Simulation summary

copper dialuminide [I4/mcm], vacancy-mediated Co diffusion, Co substituting for Al together with an Al vacancy as the initial state, whose lowest-energy solute-vacancy complex places Co on an Cu site | optB86b-vdW on r²SCAN geometries (remark: not checked against measurements; the host rearranges differently round the pair and the lone vacancy) | binding energy of the solute–vacancy pair (positive values mean binding): 0.59 eV
2H-tungsten diselenide, Ta substitutional on W complexed with an interstitial H atom, 2H polytype, at the measured lattice, charge 0, atom: W with 1 H at 1.89 Å and 6 Se at 2.52 to 2.56 Å, 1.9 Å from the defect | HSE06 ΔSCF on r²SCAN geometries (remark: such values missed their lab check, which had only other elements) | ΔEB(W 4f) relative to the perfect crystal: 0.33 eV
clean GaN(10-10), W atom (in C6O5W; bonded to 6 C, and to Ga of the surface) of reacted W(CO)6 (split into C6O5W (on Ga and N) and O (on Ga)), areal coverage of 1.01 per square nanometer | PBEsol ΔSCF on r²SCAN+rVV10 geometries (remark: its lab check passed, but had no case like this; its calibration, in a metal, may not carry over; other products may be lower; less sure for a transition metal in a compound) | EB(W 4f7/2) (adsorbate-free surface E_vac = 0, calibrated to one experimental line): 36.65 eV
amorphous In-Ga oxide (In:Ga = 1:1), Ga atom (bonded to 4 O at 1.82 to 2.01 Å), defect-free, quenched sample 7 | r2SCAN meta-GGA (remark: such values missed their lab check; a learned potential made the glass) | ⁷¹Ga C_Q: 23.9 MHz | EFG asymmetry parameter η: 0.58
Ba-doped polar orthorhombic ZrO2 (Pca2₁) with Ba on 6.25% of cation sites and charge-compensating vacancies on 3.12% of O sites, (001) thin film, in-plane biaxial strain +2%, one Zr30Ba2O62 quasirandom supercell, homogeneous ferroelectric switching along the Pbcm path in which O²⁻ penetrates the cation planes | r²SCAN+rVV10 (remark: this method missed its lab check; real films switch at far lower fields) | intrinsic coercive field from max. dE/dP along the path, forward switching: 14.4 MV/cm | intrinsic coercive field from the maximum slope of the switching path, backward: 14.4 MV/cm
surface reaction CH3CH(CH3)OH* → CH3CH(CH3)O* + H* over Ru(0001) in the presence of 2.5 adsorbed acac groups per nm², 1.59 nm² cell, acac: acetylacetonate | r²SCAN+rVV10//rev-vdW-DF2 (remark: the same calculation in rev-vdW-DF2 missed its lab check on clean surfaces' barriers; the barrier may be too high, as the path starts above the reactants' lowest state; the clean surface's cell may differ in width) | ΔETS relative to the clean surface (gas-phase reference for both): 0.28 eV
the reaction WH2Cp2* → WH2(cyclo[CCHCHCHCH])(Cp)* + H* on W(110) | RPBE//rev-vdW-DF2 (remark: an adsorbate's ring lies on the surface, and has nearly left its metal; it probably has a faster way to split) | barrier height from the adsorbed reactant to the transition state: 0.80 eV
ordered In0.5Al0.5P [P-4m2], Ti substitutional on In, growth conditions chosen to minimise the dopant's formation energy, chemical potentials of -1.89 eV (Ti) and 0 eV (In) referenced to the elements | r²SCAN with HSE06 band edges (remark: the defect may not keep this charge in a larger cell; not checked against measurements) | defect formation energy of the -2 charge state for EF at the valence band edge: 6.42 eV
α-quartz germania [P3_121], N substitutional on O complexed with a N substitutional on O, charge -1, spin 1/2, about C1 symmetry, nucleus: Ge with 3 O at 1.74 to 1.76 Å and 1 N at 1.81 Å, 1.81 Å from the atom with the most spin | r²SCAN on HSE06 geometries (remark: this charge is never the stable one; the isotropic part lacks core polarization) | isotropic ⁷³Ge hyperfine constant: 20.6 MHz | ⁷³Ge axial hyperfine parameter b (defined by A∥ = a + 2b): -0.56 MHz
SiHCl3* → SiCl3* + H* on Br-precovered, Si-terminated Mo3Si(110) (7.4 Br/nm²), slab area 1.35 × 10⁻¹⁴ cm² per cell | r²SCAN+rVV10//rev-vdW-DF2 (remark: the same calculation in rev-vdW-DF2 missed its lab check on clean surfaces' barriers; the layer rearranges into a higher form than its reference, and a lower one may exist; DFT didn't follow the whole path) | barrier height from the adsorbed reactant to the transition state: 1.35 eV | ETS relative to the gas-phase reactant: 1.00 eV
dissociation of adsorbed cyclo[CH(SiH)CHCHCHCH] into adsorbed cyclo[CH(Si)CHCHCHCH] and adsorbed H on the Si-terminated (210) surface of HfSi (cell axes ordered b < c < a) | rev-vdW-DF2 (remark: this method missed its lab check) | barrier height from the adsorbed reactant to the transition state: 0.59 eV
substitutional Ag on the Al site at the Σ5 (310)[001] symmetric tilt grain boundary in L1₂-ordered Al3Sc, area per solute atom of 1.06 nm² | GGA-PBEsol (remark: not checked against measurements) | lowest segregation energy, referenced to a substitutional site in bulk Al3Sc (negative values favour segregation): -0.51 eV
breaking of the Si-O bond of Si(NH2)2(OH)-OSiH3 by HF together with H3PO4 in water (silicon oxynitride cluster model), with 3 extra water molecules treated explicitly, 1 mol L⁻¹ preassembled etchant, via an associative pathway | ωB97M-V/SMD//B3LYP-D4 (remark: this method missed its lab check) | ΔG of the reactant complex vs. separated reactants (25 °C): -0.9 kJ/mol | relative Gibbs energy of intermediate 1 (adduct, 25 °C, separated reactants = 0): -49.0 kJ/mol | ΔG of TS2 vs. separated reactants (H transfer, 25 °C): -45.8 kJ/mol | relative Gibbs energy of the adduct INT2 (25 °C, separated reactants as zero): -81.2 kJ/mol | ΔG(TS3, Si–O formation) vs. separated reactants at 25 °C: -41.6 kJ/mol | Int3 adduct free energy vs. free reactants (25 °C): -75.7 kJ/mol
H_i close to the Si(111)–SiO2 boundary, host a-SiO2, depth from interface 1: 2.0 Å, bonded neighbors: 1 O at q = +1, 1 Si at q = -1 | r2SCAN meta-GGA (remark: one site in one model; its rebonding leaves an atom further out short of a bond; the defect moves or rebonds away from this site; the same calculation in HSE06 missed its lab check) | ε(+1/0) − E_VBM, Si: 0.11 eV
alpha-aluminum oxide [R-3c], Ag substitutional on Al, overall spin moment 2 μB when the defect charge is 0, 1 μB when it is -1 | HSE06 hybrid DFT | total mass-weighted distortion ΔQ (0/-1): 1.79 amu^½ Å | maximum ionic displacement between the 0 and -1 charge states: 0.15 Å
amorphous ternary oxide containing indium and gallium in a mole ratio of 3 to 1, O atom (bonded to 3 In and 1 Ga; 2.98 Å from the defect) at an O vacancy (charge 0; the missing O was bonded to 2 In and 2 Ga; nearest metals Ga at 1.5 Å, Ga at 1.7 Å, In at 2.5 Å, In at 2.7 Å and In at 3.6 Å) | HSE06 on r²SCAN geometries (remark: such values missed their lab check; a learned potential made the glass) | ¹⁷O quadrupole coupling constant (C_Q): 2.08 MHz
anatase TiO2 (I41/amd) doped with Zr on 1.56% of the Ti sites (4.6×10²⁰ cm⁻³), non-SOC calculation, ordered array of neutral impurities, host at its undoped r2SCAN lattice constants | LAK on r²SCAN geometries (remark: not checked against measurements) | relative conduction band velocity at EF assuming one electron per dopant (doped over undoped, with the dopant-array band-folding correction): 1 | Bloch character of the unfolded conduction band at the filling level for one electron per dopant atom: 99 % | fraction of conduction-band weight on zirconium at the level one electron per dopant would fill to: 0.2 % | replaced-atom character of the undoped conduction band at the energy corresponding to a filling of one electron per dopant: 1.5 %
aqueous oxidation of the Si-H bond of Si(SiH3)F2-H (a cluster model of silicon) by H2O2 with F⁻, stepwise oxidation mechanism, with 3 additional explicit waters, etchant as a preformed complex at 1 M | ωB97M-V/SMD//B3LYP-D4 (remark: this method missed its lab check) | electronic energy of the reactant complex relative to the isolated reactants: -39.2 kJ/mol | electronic energy of TS1 (Si–O bond formation and H transfer) relative to the separated reactants: -18.6 kJ/mol | E_elec rel. to isolated reactants (INT, adduct): -43.0 kJ/mol | electronic energy of the second transition state relative to the separated reactants (Si-F forms, H-O forms, Si-H breaks, O-O breaks and H transfer): 21.9 kJ/mol | Eel(product complex) − Eel(separated reactants): -533.7 kJ/mol
gas-phase reaction RuF5 + HI → RuF4I + HF | ωB97X-D3(BJ) | ΔS‡_quartet at 298 K and 1 bar versus separated reactants: -146.8 J/(mol K) | change in zero-point energy from the separated reactants to the quartet-path transition state: 0.9 kJ/mol
reactant complex of the gas-phase abstraction Rh(Me-amd)(CO)2 + NH2 → Rh(CH3NC(CH2)NCH3)(CO)2 + NH3, doublet; Me-amd: N,N'-dimethylacetamidinate | ωB97M-V//ωB97X-D3(BJ) (remark: not checked against measurements) | enthalpy relative to the separated reactants at 298 K: -16.5 kJ/mol
Al2O3 on Al0.25Ga0.75N(0001), O atom (bonded to 3 Al at 1.74 to 1.79 Å; 2.9 Å from the defect's centre; 1.2 Å into the amorphous Al2O3 from the interface at the N face (000-1) of Al0.25Ga0.75N) at an N dangling bond (backed by three Al) with S in place of the N (charge 0; 0.7 Å into the Al0.25Ga0.75N from the interface at the N face (000-1) of Al0.25Ga0.75N) in a stack | PBEsol ΔSCF on HSE06 geometries (remark: atoms' shifts narrowly missed their lab check; one small model of the interface; the glass has partly ordered) | O 1s binding energy shift with respect to the same atom without the defect: -0.17 eV | initial-state O 1s binding energy shift relative to the same atom in the defect-free structure: -0.20 eV | O 1s ΔBE, final-state part (with defect minus without, same atom): 0.03 eV
zincblende Zn0.67Mg0.33O with 4.17% Be cation substitution, fully relaxed, single Zn30Mg16Be2O48 SQS | r²SCAN+rVV10 | CN_eff(O): 3.9 | average bond length of O: 1.944 Å
hydroxylated monoclinic HfO2(001), with 7.6 bridging OH per nm², band of the Mo-Cl stretch of Cl bonded to Mo (one mode per cell) at the reacting site after the step O-H* + MoO2Cl2 → O-MoO2Cl* + HCl, 1.1 nm² cell | r²SCAN+rVV10 (remark: the product may have lower forms) | ⟨d⟩ of the stretching bonds: 2.374 Å | Cartesian interatomic force constant along the bond: 7.1 eV/Å²
amorphous In-Ga-Zn oxide (In:Ga:Zn = 4:1:1), O atom (bonded to 2 In and 1 Ga; 2.86 Å from the defect) at interstitial H (charge -1; as H on metal; nearest metals Zn at 1.6 Å, In at 1.9 Å, Ga at 2.8 Å, In at 2.9 Å and Ga at 3.0 Å) | HSE06 on r²SCAN geometries (remark: such values missed their lab check; a learned potential made the glass; usually not the lowest form at this charge; includes a lasting rearrangement of the glass) | ¹⁷O quadrupole coupling constant (C_Q): 3.72 MHz